Simulation summary

A Ti atom (bonded to 4 Cl, and to O of the surface) of intact adsorbed TiCl4 on clean (001) face of HfO₂ in the monoclinic phase (surface concentration Γ = 0.95 nm⁻²) was studied in r²SCAN+rVV10 (remark: the surface is metastable, as it has a lower form; at best metastable, as a reacted form is lower), where its smallest bond length d(Ti–Cl) equals 2.20 Å, its Ti-Cl bond length (max) equals 2.51 Å, its Ti(adsorbate)-O(surface) bond distance equals 1.75 Å and its vertical distance above the highest heavy atom of the adsorbate-free surface equals 1.5 Å.
Within r²SCAN+rVV10, a Ti atom (bonded to 4 Cl, and to 2 O of the surface) of intact adsorbed TiCl4 on clean anatase TiO₂(101) (surface concentration Γ = 0.86 nm⁻²) is found to have a smallest bond length d(Ti–Cl) of 2.22 Å, a Ti-Cl bond length (max) of 2.55 Å, a shortest adsorbate–surface Ti–O distance of 1.90 Å, a largest Ti(adsorbate)–O(surface) bond distance of 1.91 Å and a vertical distance above the highest heavy atom of the adsorbate-free surface of 1.2 Å.
Within r²SCAN+rVV10, a Ti atom (in Cl3Ti; bonded to 3 Cl, and to S of the surface) of the adsorbed product of the step S-H* + TiCl4 → S-TiCl3* + HCl on zinc-blende ZnS(110) with one H₂S per top-layer Zn, one third dissociated to SH + H (surface concentration Γ = 0.82 nm⁻²) (remark: the surface is metastable, as it has a lower form; the product may have lower forms) is found to have a smallest bond length d(Ti–Cl) of 2.18 Å, a Ti-Cl bond length (max) of 2.22 Å, a Ti(adsorbate)-S(surface) bond distance of 2.20 Å and a vertical distance above the highest heavy atom of the adsorbate-free surface of 1.7 Å.